Simulation summary

MoPt2Co in P4/mmm by LDA -> magnetic moment 0.51 μB per atom